Simulation summary

the removal of OH from gaseous IrCl(OH) to leave IrCl was studied in B2GP-PLYP-D3(BJ)//ωB97X-D3(BJ) (remark: not checked against measurements), where its 0 K bond dissociation energy equals 3.80 eV.
the MnP-type NiSi(010) / 12.3 N atoms per nm² / MnP-type NiSi(010) junction (listed from the bottom up, close-packed rows parallel) was studied in r2SCAN + Landauer transport (remark: this method missed its lab check on sharp joins of pure metals; an idealized interface; a lower structure may exist), where its Sharvin-corrected specific resistance equals 5.13 fΩ m², its mean electron reflection probability equals 74.1 % and its Landauer conductance per unit area equals 0.1444 ×10¹⁵ S/m².
the aqueous [CrF2(H2O)3] complex (square pyramidal, quintet) was studied in B3LYP-D4/C-PCM with 12 explicit outer waters, where its mean bond length ⟨Cr–F⟩ equals 1.975 Å, its average Cr–OH₂ bond length equals 2.201 Å, its number of hydrogen bonds donated to outer-sphere water molecules equals 6 and its number of H-bonds accepted from outer-shell waters equals 5.
SiF3I on Si-terminated TaSi2(10-12) was studied in rev-vdW-DF2 (remark: this method missed its lab check), where its ΔE_ads (negative for stable adsorption) equals -0.34 eV and its formation energy referenced to gas-phase HF, SiH4, HI and H2 equals -4.77 eV.